First-principles data

Mg2Cd2S2TeSe (Pm); DFT (r2SCAN); volumetric mass density: 4.149 g/cm^3; average distance from each atom to its closest neighbor: 2.530 Å; a: 6.909 Å; unit-cell parameter b: 4.283 Å; unit cell dimension c: 7.360 Å; angle β between the conventional lattice vectors a and c: 90.16 deg